DFT results

r²SCAN+rVV10 predicts that non-crystalline Hf–Si–O–N (32.3 at.% Hf, 2.8 at.% Si, 54.5 at.% O and 10.4 at.% N) (remark: a learned potential made the glass) has a mass density (ρ) of 9.26 g/cm3.